Simulation summary

crystal & symmetry & system & theory & remark & result \\
\hline
AgCd2InSe4 & No. 121 & (110)-oriented surface, outermost layer AgInSe2, subsurface Cd2Se2, from the bulk band edges & r2SCAN+rVV10 & - & E_vac − E_CBM 5.07 eV \\
O2SSeSr2Zn2 & No. 156 & N-for-S substitution & r2SCAN with HSE06 band edges & further charges may be stable & number of unpaired spins in charge state 0 1; number of unpaired spins in charge state -1 0.00 \\
La3AgO6 & P2/m & Cl on O's site, site 4o at 0.14 0.25 0.83 & HSE06 & - & transition level ε(0/+1) measured from the VBM 1.72 eV; transition level ε(0/+1) measured down from the CBM 0.75 eV; transition level ε(−1/0) measured from the VBM 1.98 eV; transition level ε(−1/0) measured down from the CBM 0.49 eV \\
Ba4Mn3O12Y & No. 166 & (10-11)-oriented surface, outermost layer Ba, subsurface O, 2 O, Ba, O and 2 O & r2SCAN & - & work function φ 4.00 eV \\
InPS4 & No. 82 & (100)-oriented surface, outermost layer S, subsurface S and InP, from the bulk band edges & r2SCAN & - & E_vac − E_CBM 3.82 eV \\
K2S2SeTh & No. 12 & S vacancy & r2SCAN+rVV10 with HSE06 band edges & further charges may be stable & transition level ε(+1/+2) measured from the VBM 1.97 eV; transition level ε(+1/+2) measured down from the CBM 1.70 eV; transition level ε(0/+1) measured from the VBM 3.08 eV; transition level ε(0/+1) measured down from the CBM 0.58 eV \\
AlAs3Sr3 & No. 64 & Al vacancy & r2SCAN+rVV10 with HSE06 band edges & further charges may be stable & transition level ε(+1/+3) measured from the VBM 0.24 eV; transition level ε(+1/+3) measured down from the CBM 1.34 eV; transition level ε(−1/+1) measured from the VBM 0.35 eV; transition level ε(−1/+1) measured down from the CBM 1.23 eV; transition level ε(−2/−1) measured from the VBM 0.55 eV; transition level ε(−2/−1) measured down from the CBM 1.04 eV \\
InVxP1−xO4 (x = 0.5) & No. 63 & random solid solution & HSE06 & - & calculated bandgap 4.63 eV \\
CuZrF6·4H2O & No. 14 & neutral Cu vacancy, Cu-rich & r2SCAN+rVV10 & - & unrelaxed formation energy E_f 5.64 eV; total moment difference (final − initial) 1 μB \\
ordered CdTe0.75Se0.25 & No. 25 & Nd-for-Cd substitution, site 1b at 0 0.5 0.04, in the growth that favours it most & r2SCAN+rVV10 with HSE06 band edges & - & E_form (EF at midgap) 1.08 eV \\
Ba2HfS4 & No. 139 & (101)-oriented surface, outermost layer a half-occupied layer of S, subsurface Ba & r2SCAN+rVV10 & - & E_surf 0.73 J m⁻² \\
Ta3N5 & Cmcm & Si on N's site, site 8f at 0 0.31 0.07 & DD-RSH-CAM & further charges may be stable & transition level ε(+1/+3) measured from the VBM 2.10 eV; transition level ε(+1/+3) measured down from the CBM 0.25 eV; transition level ε(−1/+1) measured from the VBM 2.15 eV; transition level ε(−1/+1) measured down from the CBM 0.20 eV \\